DFT results

MgLa2CoC in P4/mmm (at 6 GPa) was studied in HSE, where its calculated E_gap equals 0.00 eV.
Pt₉AuSn₂ in P4/mmm (under biaxial strain of +2% in the (001) plane) was studied in HSE, where its calculated E_gap equals 0.00 eV.
Within GGA-PBEsol, Bi3SbO2S4 in Cm (at 4.5 GPa) is found to have a calculated E_gap of 0.82 eV.
Mg₂La₂Sb₂C in I4/mmm was studied in HSE, where its calculated E_gap equals 0.00 eV.
In₂Si₂O₇ in Fd3̄m (at a pressure of 10 GPa) was studied in RS-DDH, where its calculated E_gap equals 4.78 eV.
VPtS₄ in P3̄m1 was studied in GGA-PBEsol, where its calculated E_gap equals 0.00 eV.
ScTa5 in C2/m was studied in HSE, where its calculated E_gap equals 0.00 eV.
Within revPBE0, C₃H₅AuClN in P2₁/m (at a pressure of 4 GPa) is found to have a calculated E_gap of 4.78 eV.
Within mBEEF, LiCoN in Pmn2₁ is found to have a calculated E_gap of 0.00 eV.
Pd₂CuGa in P4/mmm (under biaxial strain of +0.8% in the (001) plane) was studied in HISS, where its calculated E_gap equals 0.00 eV.
CaZn₂O₃ in P3m1 (at a pressure of 12 GPa) was studied in GGA-PBEsol, where its calculated E_gap equals 1.25 eV.
Within DSH, InBiSe₂ in R3m (uniaxial strain ε = +1% along [11̄00]) (remark: doubtful: the k-points may have missed a band edge, or a crossing of bands) is found to have a calculated E_gap of 0.59 eV.
Ga2Al3B3P8 in P-6m2 was studied in HSEsol, where its calculated E_gap equals 0.00 eV.
TiIrCoPt in F4̄3m was studied in HSE (remark: doubtful), where its calculated E_gap equals 0.00 eV.
YFeC₂ in P4/nmm was studied in HSE, where its calculated E_gap equals 0.00 eV.
Rh₅Al₃ in Cmmm (under biaxial strain of -1% in the (010) plane) was studied in HSE, where its calculated E_gap equals 0.00 eV.